Calculated properties

galena (lead sulfide) [Fm-3m, no. 225], point defect P_{S}, 1 in every 16 substituted by PET-OMat-S (machine-learned potential) → energy of substitution 1.62 eV
famatinite Cu3SbS4 [I-42m], W substituting for Sb, 1 in 4 by PET-MAD-S 1.6 (machine-learned potential) → energy of substitution -0.85 eV
Zr4C3N [R-3m, no. 166], point defect P_{C} (site 2 of 2), 1 in every 12 substituted by PET-OMAD-S (machine-learned potential) → energy of substitution 0.09 eV
Hf2GaSb3 [P-4m2], Pb substituting for Ga, 1 in 4 by PET-OMAD-S (machine-learned potential) → energy of substitution 1.32 eV
wurtzite aluminum phosphide [P6_3mc, no. 186], point defect Mg_{Al}, 1 in every 18 substituted by DFT-LDA (remark: doubtful: it includes the strain energy of another functional's geometry) → energy of substitution 1.22 eV
MgZn5O6 [P3m1, no. 156], point defect Ga_{Zn} (site 2 of 5), 1 in every 15 substituted by DFT-LDA (remark: doubtful: it includes the strain energy of another functional's geometry) → energy of substitution -0.09 eV
manganese selenide [R-3m, no. 166], point defect Sb_{Mn}, 1 in every 14 substituted by DFT (PBEsol) (remark: doubtful: it includes the strain energy of another functional's geometry) → energy of substitution 1.55 eV
beta-Mn-type Mo3Al2C, point defect N_{C}, 1 in every 4 substituted by DFT (PBEsol) → energy of substitution -0.90 eV